First-principles data

r²SCAN predicts that GaAuTi (R3m) has a net magnetic moment of 0.0 μB/atom. r2SCAN+rVV10 gives InAgSe2 (Pmc2_1) a net magnetic moment of 0.0 μB/atom. r²SCAN predicts that Nd3O4F (R-3m) (remark: 4f moments left out) has a net magnetic moment of 0.0 μB/atom. HSE06+D3 gives WMo2Se2S4 (P3m1) a net magnetic moment of 0.0 μB/atom. r²SCAN predicts that NbHf3N4 (Cmmm) has a net magnetic moment of 0.0 μB/atom. r²SCAN predicts that SnTiO4 (Cmm2) has a net magnetic moment of 0.0 μB/atom. r²SCAN predicts that Ag5Au5Ga2Al33N35 (P3m1) has a net magnetic moment of 0.0 μB/atom. r2SCAN+rVV10 gives InCo2Ta2Sb (P-4m2) a net magnetic moment of 0.0 μB/atom. r²SCAN predicts that Al2Mg3Si6O18 (Cccm) has a net magnetic moment of 0.0 μB/atom. r2SCAN+rVV10 predicts that PdBiPr4Te3 (R3m) (remark: 4f moments left out) has a net magnetic moment of 0.0 μB/atom. GGA-PBEsol predicts that In6Hg3P5S4 (I-4m2) has a net magnetic moment of 0.0 μB/atom. r²SCAN gives Sr4V2O4(Se2O5)(SeO3)4 (Fdd2) a net magnetic moment of 0.0 μB/atom.